First-principles data

Within r²SCAN+rVV10, C5H11N3S (space group P21/c) is found to have a mean Bader charge (C) of 0.44 e, a mean Bader charge (H) of 0.15 e, a mean Bader charge (N) of -1.23 e and a mean Bader charge (S) of -0.13 e.